Calculated properties

Within r²SCAN+D3(BJ), a two-dimensional (2D) nanosheet of stage-2 LiC₁₂ (1-layer) is found to have a D(E) averaged from about 0.2 eV below to about 0.2 eV above E_F of 0.160 states/eV per atom.
Within BEEF-vdW, a substitutional indium impurity at the silicon site (In_Si) in HfGe₂Si₃N₈ (No. 166) (1 in every 6 substituted) is found to have a calculated largest energy gap near the Fermi level of 1.075 eV and a calculated highest occupied to lowest unoccupied eigenvalue gap of 0.000 eV.